First-principles data

- ordered AgIn$_{0.5}$Ga$_{0.5}$Te$_2$ (I$\bar{4}$, #82): r2SCAN+rVV10 κ$_L$ along the highest-κ direction at 300 K (r2SCAN, BTE) 1.48 W/m·K